With LDA, we obtain for B-doped wurtzite Al$_{0.67}$Sc$_{0.33}$N with B on 16.7% of cation sites (ε = -1% (biaxial), (0001) film, Al$_{24}$Sc$_{16}$B$_8$N$_{48}$ SQS supercell, collective wurtzite-to-wurtzite inversion via the layered-hexagonal geometry) (remark: not checked against measurements) a ΔE$_{sw}$ (switching barrier) of 233.9 meV per formula unit and an end-point energy difference of the switching path (final minus initial) at fixed dopant arrangement of 33.3 meV per formula unit. With HSE06 on r²SCAN+rVV10 geometries, we obtain for vacancy-compensated Lu-doped Pca2₁ HfO$_2$, Lu on 12.5% of cation sites and vacancies on 3.12% of O sites (fully relaxed, one Hf$_{28}$Lu$_4$O$_{62}$ SQS, uniform switching through the tetragonal P4_2/nmc structure) (remark: not checked against measurements; the tetragonal structure is distorted) a ΔE$_{sw}$ (switching barrier) of 40.7 meV per formula unit. Calculations on In-doped wurtzite Al$_{0.75}$Sc$_{0.25}$N with In on 4.17% of cation sites (zero external stress, single Al$_{34}$Sc$_{12}$In$_2$N$_{48}$ SQS cell, lowest-lying free (unconstrained) switching path found, 48-f.u. cell) with r²SCAN (remark: not checked against measurements) yield a ΔE$_{sw}$ (switching barrier) of 73.5 meV per formula unit. With r²SCAN, we obtain for La- and F-doped o-Hf$_{0.5}$Zr$_{0.5}$O$_2$ (Pca2₁), La on 12.5% of cation sites and F on 6.25% of anion sites (zero external stress, single Hf$_{14}$Zr$_{14}$La$_4$O$_{60}$F$_4$ SQS cell, lowest-lying free (unconstrained) switching path found, 32-f.u. cell) (remark: not checked against measurements) a ΔE$_{sw}$ (switching barrier) of 37.7 meV per formula unit. With PBEsol, we obtain for wurtzite Al0.83Sc0.17N with Y on 16.7% of the cation sites (stress-free, one quasi-random Al32Sc8Y8N48 cell, lowest unconstrained path found for polarization reversal in 48 formula units) (remark: not checked against measurements) a ΔE$_{sw}$ (switching barrier) of 46.0 meV per formula unit. Calculations on polar orthorhombic (Pca21) Hf0.5Zr0.5O2 with Sc on 6.25% of the cation sites and compensating vacancies on 1.56% of the O sites ((001) film at -3% biaxial strain, one quasi-random Hf15Zr15Sc2O63 cell, uniform polarization reversal with oxygen crossing the cation planes, through Pbcm) with r²SCAN (remark: not checked against measurements) yield a ΔE$_{sw}$ (switching barrier) of 116.3 meV per formula unit, an end-point energy difference of the switching path (final minus initial) at fixed dopant arrangement of 2.4 meV per formula unit and a c-axis spontaneous polarization, half the polarization change on switching of 65.9 μC cm⁻². Calculations on Ga-doped wurtzite Al$_{0.67}$Sc$_{0.33}$N with Ga on 16.7% of cation sites (ε = +1% (biaxial), (0001) film, Al$_{24}$Sc$_{16}$Ga$_8$N$_{48}$ SQS supercell, collective wurtzite-to-wurtzite inversion via the layered-hexagonal geometry) with LDA (remark: not checked against measurements) yield a ΔE$_{sw}$ (switching barrier) of 166.6 meV per formula unit and an end-point energy difference of the switching path (final minus initial) at fixed dopant arrangement of 2.6 meV per formula unit. With PBEsol, we obtain for Pca2₁ HfO$_2$ with 6.25% Ce on the cation sites (fully relaxed, one Hf$_{30}$Ce$_2$O$_{64}$ SQS, uniform switching through the tetragonal P4_2/nmc structure) (remark: not checked against measurements) a ΔE$_{sw}$ (switching barrier) of 65.7 meV per formula unit, an end-point energy difference of the switching path (final minus initial) at fixed dopant arrangement of 2.8 meV per formula unit and a c-axis spontaneous polarization, half the polarization change on switching of 51.8 μC cm⁻². With HSE06 on r²SCAN+rVV10 geometries, we obtain for Y-doped wurtzite GaN with Y on 16.7% of cation sites (ε = -2% (biaxial), (0001) film, Ga$_{40}$Y$_8$N$_{48}$ SQS supercell, collective wurtzite-to-wurtzite inversion via the layered-hexagonal geometry) (remark: not checked against measurements) a ΔE$_{sw}$ (switching barrier) of 514.3 meV per formula unit. With r²SCAN+rVV10, we obtain for Y-doped wurtzite GaN with Y on 33.3% of cation sites ((0001) film, ε$_{xx}$ = ε$_{yy}$ = +2%, single SQS cell (Ga$_{32}$Y$_{16}$N$_{48}$), lowest unconstrained switching pathway found, 48 f.u. switched) (remark: not checked against measurements) a ΔE$_{sw}$ (switching barrier) of 50.4 meV per formula unit. Calculations on Lu-doped wurtzite GaN with Lu on 8.33% of cation sites (zero external stress, single Ga$_{44}$Lu$_4$N$_{48}$ SQS cell, lowest-lying free (unconstrained) switching path found, 48-f.u. cell) with HSE06 on r²SCAN+rVV10 geometries (remark: not checked against measurements) yield a ΔE$_{sw}$ (switching barrier) of 95.0 meV per formula unit. Calculations on vacancy-compensated Y-doped Pca2₁ Hf$_{0.5}$Zr$_{0.5}$O$_2$, Y on 6.25% of cation sites and vacancies on 1.56% of O sites ((001) film, ε$_{xx}$ = ε$_{yy}$ = -2%, single SQS cell (Hf$_{15}$Zr$_{15}$Y$_2$O$_{63}$), lowest unconstrained switching pathway found, 32 f.u. switched) with r²SCAN+rVV10 (remark: not checked against measurements; the path passes a structure below both polar states) yield a ΔE$_{sw}$ (switching barrier) of 29.5 meV per formula unit.